When the point defect V<sub>Si</sub> in β-Si<sub>3</sub>N<sub>4</sub> (P6<sub>3</sub>/m) (charge -3, spin 1/2, about Cs symmetry, nucleus: Si with 4 N at 1.66 to 1.76 Å, 3.7 Å from the atom with the most spin, mean of 2 alike) is calculated with hybrid DFT (HSE06), the spin density integrated over the atom's Voronoi cell is 0.008 electrons, the p-projected spin magnetization within the atom's PAW sphere is 0.001 electrons and the atomic d spin population ρ<sub>d</sub> (PAW sphere) is 0.004 electrons.

When acetic acid adsorbed on non-crystalline HfO<sub>2</sub> with 6.7 surface OH groups per square nanometer (1.19 nm² cell) is calculated with ωB97M-V//r2SCAN+rVV10 (remark: not checked against measurements; one patch of a glass that a learned potential made), the molecular adsorption energy (negative if bound) is -1.31 eV.

We ran ωB97X-D3(BJ) on gaseous IrH(CO)2⁺ (doublet, cation of: dicarbonylhydridoiridium) and found that its zero-point energy E<sub>ZP</sub> is 0.662 eV, its smallest harmonic wavenumber is 83 cm⁻¹ and its maximum harmonic vibrational wavenumber is 2464 cm⁻¹.

When the reaction Ru(cymene)(chd)(g) + 16 (CH3)2NNH2(g) → Ru(s) + 16 CH3NCH2(g) + 16 HCN(g) + 27 H2(g) (chd: 1,3-cyclohexadiene, cymene: p-cymene) is calculated with rev-vdW-DF2 (remark: this method missed its lab check, putting depositions too far uphill), the ΔE<sub>el</sub> for the reaction is 30.93 eV, the reaction Gibbs energy at 200 °C with all gaseous species at partial pressures of 1 bar is -6.29 eV, the reaction Gibbs energy at 300 °C with all gaseous species at partial pressures of 1 bar is -12.40 eV and the reaction Gibbs energy at 400 °C with all gaseous species at partial pressures of 1 bar is -18.60 eV.

When S substituting for Sc at the Σ5 (310)[001] symmetric tilt grain boundary in L12 Al3Sc (one solute atom per 1.06 nm²) is calculated with RPBE (remark: not checked against measurements; the solute relaxes over 1 Å off that site), the E<sub>seg</sub> at the most stable segregation site, relative to a substitutional site in bulk Al<sub>3</sub>Sc (negative if bound) is -1.52 eV.

We ran ωB97M-V/SMD//B3LYP-D4 on the second transition state in the aqueous cleavage of the Ge-N bond of Ge(OH)3-NHGe(OH)3 (a cluster model of the oxidised surface of a nitride of Ge) by H3PO4 (3 further explicit waters, etchant at 1 mol/L, associative path; at this point: Ge-N breaks) and found that its Ge-N WBO (bond to leaving group) is 0.11, its IAO charge on the central Ge atom is 1.77 e and its net atomic charge of the leaving N from IAO population analysis is -0.96 e.

When the gas-phase ion-pair formation e⁻ + AlHEt → AlH⁻ + C2H5⁺ + e⁻ is calculated with PBE0-D3(BJ)//ωB97X-D3(BJ) (remark: not checked against measurements), the thermodynamic threshold (T = 0 K) is 9.64 eV.

We ran optB88-vdW//rev-vdW-DF2 on NCCN/Rh(211) (remark: the same calculation in rev-vdW-DF2 missed its lab check) and found that its formation energy E<sub>f</sub> with respect to gaseous NH<sub>3</sub>, CH<sub>4</sub> and H<sub>2</sub> is 4.27 eV.

We ran hybrid DFT (HSE06) on a Si atom (bonded to 4 Si at 2.37 to 2.50 Å; 2.4 Å from the defect's centre; 2.3 Å into the Si from the interface) at a Si vacancy with added 2 H (charge -1; spin moment 1 μB; 4.3 Å into the Si from the interface) in a stack of (001)Si/Si<sub>3</sub>N<sub>4</sub> structure (remark: one small model of the interface) and found that its ground-state intrinsic atomic orbital charge q<sub>IAO</sub> of Si is -0.15 e.

We ran RPBE//r2SCAN+rVV10 on initially unpassivated RuAl(110) with bromine adsorbed to an areal density of 12.0 atoms/nm² (1.00 nm² cell) (remark: a rebuilt layer, which a real surface needn't reach; r2SCAN+rVV10 missed its lab check on level shifts; r2SCAN+rVV10's magnetism here may be an artefact) and found that its work function Φ is 6.08 eV and its Φ(modified) − Φ(unmodified) is 1.49 eV.

We ran HSE06 on r2SCAN geometries on GaAs (F-43m) with Se on 6.25% of the As sites (1.4×10²¹ cm⁻³) (periodic array of neutral dopants, at the undoped r2SCAN lattice, no spin-orbit coupling) (remark: not checked against measurements) and found that its E<sub>c</sub>(L) − E<sub>CBM</sub> in the undoped host is 0.414 eV and its doping-induced shift of the L valley relative to the conduction band edge is 0.081 eV.

When substitutional As at the Ta site 4.0 Å below the Al-terminated Al<sub>3</sub>Ta(110) surface (As relaxes off the site) is calculated with rev-vdW-DF2 (remark: this method missed its lab check on pure metals), the substitution energy of As for Ta (As referenced to gas-phase AsH<sub>3</sub> minus 3/2 H<sub>2</sub>, Ta to solid Ta) is 1.27 eV.

We ran r2SCAN+rVV10 on polar orthorhombic (Pca21) HfO<sub>2</sub> with Lu on 6.25% of the cation sites and compensating vacancies on 1.56% of the O sites ((001) film at 0% biaxial strain, one quasi-random Hf30Lu2O63 cell) and found that its density (ρ) is 10.437 g/cm³ and its effective phonon frequency of the polar modes is 308 cm⁻¹.

We ran PBE0-D3(BJ) on r2SCAN+rVV10 geometries on one Xe atom in SiO<sub>2</sub> in a low-density amorphous state (at one cell's bottleneck, in a ring of 8 Si and 8 O atoms, centred 2.7 Å from the nearest atom of the undisturbed glass, closest contact Xe to O 3.03 Å) (remark: not checked against measurements; the glass is a bond-switching model) and found that its permeation activation energy E<sub>P</sub> (maximum along the most favorable pathway through the glass, measured from the free gas) is 0.36 eV and its diffusion activation energy E<sub>D</sub> (maximum along the most favourable pathway through the glass, measured from the most stable site) is 0.80 eV.

We ran rev-vdW-DF2 on SiFI3 on Si-terminated RhSi(011) (MnP prototype, axes b < a < c) (remark: some starts fell apart, so it may be short-lived) and found that its smallest bond length between I of the adsorbate and Rh of the surface is 2.91 Å, its smallest bond length between I of the adsorbate and Si of the surface is 3.13 Å, its length of the F–Si bond in the adsorbed state is 1.60 Å and its maximum Si-I bond length within the adsorbate is 2.51 Å.

We ran transition-state theory on rev-vdW-DF2//r2SCAN+rVV10 on the reaction [C2H3O2]* + Ru(tmm)(CO)3 → [C2H3O2]Ru(tmm)(CO)2* + CO (Ru(tmm)(CO)3 = tricarbonyl(trimethylenemethane)ruthenium) at a full inhibitor layer of acetic acid (bound by AcOH + OH* → C2H3O2* + H2O; 3.4 per nm²), less one molecule per cell, on a-WO<sub>3</sub> surface (4.1 OH nm⁻²) representing the native oxide of tungsten (1.46 nm² cell, gas at 10 Pa) (remark: not checked against measurements; an unconfirmed saddle; one patch of a glass that a learned potential made; with estimated vibrations) and found that its common logarithm of the net per-site reaction rate in s⁻¹ at 150 °C, competition from other reactions ignored is -17.4, its common logarithm of the net per-site reaction rate in s⁻¹ at 250 °C, competition from other reactions ignored is -14.2 and its common logarithm of the net per-site reaction rate in s⁻¹ at 350 °C, competition from other reactions ignored is -12.0.

When gaseous AlCl2(OH)⁻ (doublet, anion of: dichloro(hydroxo)aluminium) is calculated with ωB97X-D3(BJ), the zero-point energy E<sub>ZP</sub> is 0.427 eV, the smallest harmonic wavenumber is 114 cm⁻¹ and the maximum harmonic vibrational wavenumber is 3914 cm⁻¹.

When the V_Co–F complex in AlCo (Pm-3m) (F next to 1 Co and 4 Al, including the vacancy's formation, F taken from F2 gas, removed Co referred to the pure element) is calculated with DFT (r2SCAN) (remark: not checked against measurements; run without spin, though r2SCAN would give the crystal moments), the solution energy without ZPE correction is -0.35 eV and the E<sub>sol</sub> (with ZPE) is -0.34 eV.

We ran r2SCAN+rVV10 on B-substituted wurtzite Al<sub>0.67</sub>Sc<sub>0.33</sub>N (16.7% cation-site substitution) ((0001) film at -3% biaxial strain, one quasi-random Al24Sc16B8N48 cell, lowest unconstrained path found for polarization reversal in 48 formula units) (remark: not checked against measurements; the path passes a structure below both polar states) and found that its transition-state energy for polarization switching, relative to the initial polar state is 22.6 meV per formula unit.

When a free pair of neutral cesium and gold atoms (lowest electronic state found, relative to the separate atoms) is calculated with scalar-relativistic r2SCAN (remark: not checked against measurements), the pair potential V(r) at r = 0.9 Å is 566.7 eV, the pair potential V(r) at r = 1 Å is 356.7 eV, the pair potential V(r) at r = 1.1 Å is 226.1 eV, the pair potential V(r) at r = 1.2 Å is 144.8 eV, the pair potential V(r) at r = 1.3 Å is 93.60 eV and the pair potential V(r) at r = 1.4 Å is 60.88 eV.

We ran optB88-vdW//rev-vdW-DF2 on the dissociation of adsorbed N<sub>2</sub>H<sub>4</sub> into adsorbed NH<sub>2</sub>NH and H on the Ir(111) surface precovered with 1.2 MeCp ligands per nm² (1.61 nm² cell) (remark: the same calculation in rev-vdW-DF2 missed its lab check on clean surfaces' barriers) and found that its activation energy (E<sub>a</sub>) relative to the adsorbed reactant state is 0.78 eV and its reverse activation barrier from the separately adsorbed products is 0.92 eV.

When an O vacancy holding one H in amorphous In-Ga-Zn oxide (In:Ga:Zn = 1:4:1) (charge +1, with H bonded to Ga at 1.76 Å, Ga at 1.77 Å, and 2.67 Å from the nearest O) is calculated with DFT (r2SCAN) (remark: a learned potential made the glass; this method's wavenumbers just missed their lab check), the maximum harmonic vibrational wavenumber of H is 1309 cm⁻¹ and the net Bader charge of H is -0.47 e.

We ran DFT-PBEsol on Ce-substituted Pca2₁ ZrO<sub>2</sub>, 6.25% of cation sites ((001) film at -2% biaxial strain, one quasi-random Zr30Ce2O64 cell, uniform polarization reversal with the polar and spacer layers swapping roles) (remark: the same calculation in r2SCAN+rVV10 missed its lab check; real films switch at far lower fields) and found that its ideal coercive field from the steepest point of the switching energy profile, forward is 8.2 MV/cm and its E<sub>c</sub> (intrinsic, max. path slope, backward) is 8.2 MV/cm.

We ran PBEsol (partly with r2SCAN force constants) + T-matrix and Boltzmann transport on the point defect P<sub>Ga</sub> in ZB GaAs (charge +2, no free-carrier scattering, 1e20 defects/cm³, 300 K, relaxation-time approximation) (remark: the same calculation in r2SCAN missed its lab check on dopants that give free carriers; the defect's scattering is probably a little low) and found that its frequency below which phonons contribute 50% of κ<sub>L</sub> is 1.4 THz and its phonon mean free path at 50% cumulative thermal conductivity is 270 nm.